Calculated properties

| crystal | case | functional | remark | calculated first moment of the lowest in-gap impurity band above the VBM [eV] | calculated minimum energy of the lowest impurity band in the band gap, measured from the valence band maximum [eV] | calculated top of the lowest impurity-state band in the gap above the valence band maximum [eV] | filling of the first impurity band in the gap [%] | Hf-projected weight of the lowest gap impurity band [%] | share of the lowest impurity band in the gap residing on Hf's neighboring atoms [%] |
|---|---|---|---|---|---|---|---|---|---|
| MgZnO2(Pmc21):Hf_Mg 12.5%, 2.6×10²¹ cm⁻³ | ordered alloy, periodic array of neutral dopants, at the undoped r2SCAN lattice, site symmetry m, no spin-orbit coupling | HSE06 on r²SCAN geometries | not checked against measurements; the host is distorted throughout the cell | 0.12 | 0.02 | 0.20 | 100 | 0.0 | 3 |